DFT results

Calculations on In₂O₃ (Ia-3) doped with selenium to 9.5×10²⁰ cm⁻³ (3.12% of the indium sites) (dopants neutral and periodically repeated, 6-fold coordinated by O, cell held at the undoped r2SCAN lattice, Wyckoff site symmetry 1) with r²SCAN (remark: not checked against measurements; another form is close in energy, and other methods may prefer it) yield a mean nearest-neighbour distance of selenium of 2.148 Å, a shortest bond length around Se of 1.783 Å, a longest first-neighbour distance around the selenium atom of 2.687 Å, a Se off-centering distance of 0.25 Å, an average nearest-neighbor distance of the replaced atom in the undoped crystal of 2.189 Å and an average linear lattice strain if the cell were allowed to relax of 0.194 %.